Simulation summary

formula & system & method & remark & result \\
\hline
substitutional N on an O site with added H near the amorphous Al$_{2}$O$_{3}$/amorphous InGaZnO$_{4}$ interface & 2.5 Å into the amorphous InGaZnO4 from interface 1 & HISS & one site in one model; a metastable level in HSE06; the passivant doesn't stay bonded at the defect; its depth differs with its charge; the same calculation in HSE06 missed its lab check & Fermi level above the amorphous InGaZnO$_{4}$ VBM at which charge states +3 and +2 have equal formation energy 2.12 eV; Fermi level above the amorphous InGaZnO$_{4}$ VBM at which charge states +2 and +1 have equal formation energy 2.22 eV \\
a-HfO$_{2}$/a-InGaZnO$_{4}$ interface with a nearby oxygen vacancy & 0.0 Å into the amorphous HfO2 from interface 1, at a site bonded to 2 Hf + 1 In + 1 Zn & r2SCAN & one site in one model; one charge is only metastable; includes a wider rearrangement of the stack; not converged with the cell's size; a lower structure may be missing; the same calculation in HSE06 missed its lab check & Fermi level above the amorphous InGaZnO$_{4}$ VBM at which charge states +2 and +1 have equal formation energy 4.11 eV; Fermi level above the amorphous InGaZnO$_{4}$ VBM at which charge states +2 and 0 have equal formation energy 2.54 eV \\
oxygen-vacancy–nitrogen complex near the interface of an amorphous SiO$_{2}$ film on amorphous InGaZnO$_{4}$ & 3.3 Å into the amorphous InGaZnO4 from interface 1 & r2SCAN & one site in one model; the glass itself may hold the carrier; includes a wider rearrangement of the stack; its depth differs with its charge; the same calculation in HSE06 missed its lab check & Fermi level above the amorphous InGaZnO$_{4}$ VBM at which charge states +1 and -1 have equal formation energy 1.22 eV \\